According to harmonic transition-state theory on optB88-vdW//rev-vdW-DF2, the reaction Sc(MeCp)3* → Sc(MeCp)2* + (MeCp)* on Al/Sc-terminated Al3Sc(111) (remark: the same calculation in rev-vdW-DF2 missed its lab check on barriers; only an estimate, as no saddle converged) has a log10 of the forward rate constant in s⁻¹ (200 °C) of 4.1, a log10 of the forward rate constant in s⁻¹ (300 °C) of 5.6, a log10 of the forward rate constant in s⁻¹ (400 °C) of 6.6, a log10 of the backward rate constant in s⁻¹ (300 °C, per site at unit coverages) of -0.2 and a log10 of the reaction probability per collision from the gas (300 °C) of 0.0.

At the r2SCAN on r2SCAN+rVV10 geometries level, a Cl atom (bonded to Mo) of intact adsorbed MoCl5 on W(110) (clean surface) (at a coverage of 0.88/nm²) (remark: may be in another magnetic state; at best metastable, as a reacted form is lower) shows a Bader charge of Cl (ground state) of -0.58 e.

According to r2SCAN+rVV10, a freestanding (1̄01)-oriented monoclinic HfO₂ (P21/c) thin film with a thickness of 8 cation layers (after adsorption of 5 H₂O per 35 Å² on each of the two surfaces) (remark: not checked against measurements; some molecules are loosely bound and turn easily; sensitive to the arrangement of H; the k-mesh can miss a band edge) has an ionisation energy (face with the higher vacuum level) of 6.10 eV, an ionisation energy (face with the lower vacuum level) of 5.99 eV, an electron affinity (face with the higher vacuum level) of 1.45 eV, an electron affinity (face with the lower vacuum level) of 1.34 eV and a theoretical band gap (counting any surface states) of 4.65 eV.

According to ωB97M-V/SMD//B3LYP-D4, H₃O⁺-mediated Ga–As bond hydrolysis in Ga(OH)₂(H₂O)–AsH₂ (GaAs cluster model) in aqueous solution (no further explicit waters, etchant at 1 mol/L, hydrolysis) (remark: this method missed its lab check; the metal has fewer neighbors than in many solids, so may react far more easily than its film; the metal may hold too few waters; with so few waters the separated reactants lie too high, so the etchant seems too reactive; ωB97M-V's barriers on metals are below measured ones) has a Gibbs energy barrier at 25 °C (largest rise from the reactants or any minimum reached first) of 79.1 kJ/mol and a log10 of the Eyring rate per bond in s⁻¹ (25 °C, 1 mol/L of etchant) of -1.1.

According to r2SCAN+rVV10, Al_6 cluster on 1L-MoS₂ (lowest-lying isomer found, unreacted with the support) (remark: this method missed its lab check; a larger cell may hold a lower, longer shape) has a binding energy per atom against isolated adatoms (positive if bound) of 0.88 eV, an energy to detach one atom as an isolated adatom of 1.71 eV, an energy per atom relative to the bulk metal of 1.33 eV, a binding energy per atom against free atoms (positive if bound) of 2.41 eV, an energy to split into adsorbed clusters of 4 and 2 atoms of 2.32 eV and an energy to split into adsorbed clusters of 3 and 3 atoms of 2.84 eV.

At the DFT-r2SCAN level, a Ga atom (bonded to 5 O at 1.86 to 2.09 Å) in amorphous phase of In-Ga-Zn-O with 1:3:2 cation stoichiometry (pristine, quenched model 5) (remark: such values missed their lab check; a learned potential made the glass) shows a quadrupole coupling C_Q of ⁷¹Ga of 13.3 MHz and a field-gradient asymmetry η of 0.49.

According to HSE06 + Boltzmann transport with a constant mean free path, Pt₂Al [Pnma] (r2SCAN-relaxed structure, b < a < c) (remark: the same calculation in r2SCAN missed its lab check) has an apparent carrier density from the size of the mean Hall coefficient at 295 K of 5.12 ×10²² cm⁻³ and a Hall mobility at 295 K per nm of mean free path of 0.752 cm²/(V s).

According to ωB97M-V//ωB97X-D3(BJ), the gas-phase dissociation MoH4⁻ → MoH3 + H⁻ (remark: not checked against measurements) has a dissociation energy at 0 K of 2.97 eV.

At the harmonic transition-state theory on r2SCAN+rVV10//rev-vdW-DF2 level, the reaction cyclo[C(CH3)(NCH3)N(CH3)Si]* → SiN(C(CH3)(NCH3))(CH3)* on Ru(10-11) (remark: the same calculation in rev-vdW-DF2 missed its lab check on barriers; DFT didn't follow the whole path) shows a log10 of the backward rate constant in s⁻¹ (300 °C) of 4.7.

According to ωB97M-V//r2SCAN+rVV10, the reaction Y* + 3 F* + 3 Al(CH3)3(g) → Y vacancy + Y(CH3)3(g) + 3 AlF(CH3)2(g) at a top Y atom (originally bonded to 8 F) on YF3(010) (1.66 nm² cell) (remark: r2SCAN+rVV10 missed its lab check on which materials etch) has an overall reaction energy per atom removed of 8.51 eV.

According to PBEsol on rescaled r2SCAN geometries, a free-standing 0.67 nm thick (110) film of Rh [Fm-3m] (5 atomic layers, with 9.8 N atoms/nm² adsorbed in an ordered layer on the top face, 300 K, current along [001]) (remark: not checked against measurements; functionals differ widely on its moments) has a ballistic conductance per width (Fermi level shifted by -0.2 eV) of 9.20 G₀/nm, a ballistic conductance per width (Fermi level shifted by -0.1 eV) of 10.5 G₀/nm, a ballistic conductance per width (Fermi level shifted by +0.1 eV) of 11.5 G₀/nm and a ballistic conductance per width (Fermi level shifted by +0.2 eV) of 10.2 G₀/nm.

According to PBE0-D3(BJ)//ωB97X-D3(BJ), F atom elimination from IrF₂ upon gas-phase electron capture to leave the IrF⁻ anion (remark: not checked against measurements) has a thermochemical threshold energy at 0 K of 3.14 eV.

According to optB88-vdW//r2SCAN+rVV10, the reaction RuO4 → RuO4* (between the inhibitors) at a full inhibitor layer of butanoic acid (bound by nPrCOOH → C4H7O2* + ½ H2; 6.1 per nm²) on bare Cu(111) slab (1.48 nm² supercell) (remark: not checked against measurements; the adsorbed precursor is ionized, so this holds only at about one per cell; the inhibitors move aside, over an unknown barrier; the top may be a constrained point on the way into the layer) has an activation barrier (from the adsorbed state) of 1.77 eV.

According to RPBE, the Ti vacancy on Si-terminated C54 TiSi2(111) (ideal cut, with a the shortest axis and c the longest) (remark: the same calculation in r2SCAN missed its lab check on pure metals' adatoms; a lower path may exist; another, rearranged cut of this plane is lower) has a migration barrier (along [-110]) of 2.63 eV, an activation energy of diffusion, formation plus migration (along [-110], stoichiometric crystal at 300 °C) of 3.58 eV, a migration barrier (across [-110]) of 2.78 eV and an activation energy of diffusion, formation plus migration (across [-110], stoichiometric crystal at 300 °C) of 3.73 eV.

At the PBEsol + Boltzmann transport with a constant mean free path level, CsCl-type RhAl (r2SCAN-relaxed structure) (remark: not checked against measurements) shows a transverse orbital magnetoresistance Δρ/ρ (averaged over three axes, with field times mean free path at 100 T nm) of 0.75 %, a transverse orbital magnetoresistance Δρ/ρ (averaged over three axes, with field times mean free path at 1000 T nm) of 28 %, a longitudinal orbital magnetoresistance Δρ/ρ (averaged over three axes, with field times mean free path at 100 T nm) of 0.087 % and a longitudinal orbital magnetoresistance Δρ/ρ (averaged over three axes, with field times mean free path at 1000 T nm) of 1.7 %.

At the DFT-r2SCAN level, an O atom (bonded to 1 In and 2 Ga; 2.81 Å from the defect) at interstitial H (charge -1; as a hydroxyl; nearest metals Ga at 2.2 Å, In at 2.6 Å, In at 2.6 Å, Zn at 2.9 Å and In at 3.4 Å) in non-crystalline InGaZnO₄ formed by cooling at 270 kelvin per picosecond (remark: such values missed their lab check; a learned potential made the glass; it may ionize in a larger cell; metals trap two of the electrons, and in HSE06 such forms are almost never as stable as charge +1) shows a quadrupole coupling C_Q of ¹⁷O of 6.13 MHz and a field-gradient asymmetry η of 0.33.

According to ωB97M-V//PBE0-D3(BJ), the gas-phase reaction RuCp2 + HF → RuCpF + CpH (remark: not checked against measurements; the saddle lies below the separated products; the barrier from the reactants' complex may be much higher) has an activation enthalpy at 298 K (one step, from separated reactants) of 183.7 kJ/mol, a Gibbs energy of activation at 298 K and 1 bar (one step, from separated reactants) of 216 kJ/mol, a Gibbs energy of activation at 500 K and 1 bar (one step, from separated reactants) of 239 kJ/mol and a Gibbs energy of activation at 700 K and 1 bar (one step, from separated reactants) of 263 kJ/mol.

At the binary-encounter-Bethe (BEB) theory on Hartree-Fock orbitals with an ωB97M-V threshold level, gaseous Cd(OH)2 (name: dihydroxocadmium) (remark: not checked against measurements) shows a total electron-impact ionization cross section at 12 eV of 0.182 Å², a total electron-impact ionization cross section at 15 eV of 0.900 Å², a total electron-impact ionization cross section at 20 eV of 2.25 Å², a total electron-impact ionization cross section at 30 eV of 4.59 Å², a total electron-impact ionization cross section at 50 eV of 6.94 Å² and a total electron-impact ionization cross section at 70 eV of 7.77 Å².

At the optB88-vdW//r2SCAN+rVV10 level, the reaction Mo(NMe2)4 → C8H23MoN4* + H* (by C-H scission, on the surface's metal atoms; Mo(NMe2)4 = tetrakis(dimethylamido)molybdenum) on bare TiN(100) (1.16 nm² cell) (remark: not checked against measurements; other bonds change too) shows a reaction energy (from the separated reactants to the adsorbed products) of -3.36 eV.

According to DFT-HSE06, vanadium (V, which isn't a vacancy) on In's site in bixbyite In2O3 [Ia-3] (on the In site with 6 O neighbours at a mean 2.19 Å, net spin 1 μB at charge +1 and 2 μB at charge 0) (remark: the carrier changes its orbital on the way; from an extrapolated curve; such barriers missed their lab check, and real ones can be far lower) has a Marcus capture barrier (electron capture at charge +1) of 0.15 eV.

According to ωB97M-V//r2SCAN+rVV10, the reaction C2H3O2* + H2O → AcOH + OH* at a full inhibitor layer of acetic acid (bound by AcOH + OH* → C2H3O2* + H2O; 5.4 per nm²) on amorphous Al₂O₃ with 7.2 OH per 100 Å² of surface (1.11 nm² supercell) (remark: r2SCAN+rVV10 missed its lab check on layers' densities and losses; one patch of a glass that a learned potential made; the slab has a lower form) has a reaction energy (from the separated reactants to the adsorbed products) of 0.39 eV, a reaction energy (from the separated reactants to the separated products) of 1.23 eV and a desorption energy of the gaseous product of 0.84 eV.

At the r2SCAN with semicore states level, an O atom (bonded to 1 In, 1 Ga and 2 Zn at 1.92 to 2.41 Å) in amorphous In-Ga-Zn oxide (In:Ga:Zn = 1:2:1) (defect-free, quenched sample 4) (remark: such values missed their lab check; a learned potential made the glass) shows a quadrupole coupling C_Q of ¹⁷O of 2.01 MHz.

According to r2SCAN+SOC + a Boltzmann size-effect model, CuAuSn [I4/mmm] (monocrystalline, zero surface specularity, mean over crystallographic orientations) (remark: not checked against measurements; its bulk resistivity comes from a calculation that missed its lab check) has a square-wire resistivity at 295 K (5 nm wide) of 37.0 μΩ cm, a square-wire resistivity at 295 K (10 nm wide) of 24.7 μΩ cm, a square-wire resistivity at 295 K (20 nm wide) of 18.5 μΩ cm and a square-wire resistivity at 295 K (50 nm wide) of 14.9 μΩ cm.

At the rev-vdW-DF2 level, CH3C(CH2)CH3 adsorbed on Al-terminated RuAl(100) (remark: this method missed its lab check) shows an adsorption energy (negative if bound) of -0.82 eV and a formation energy (against CH4(g) and H2(g)) of 2.47 eV.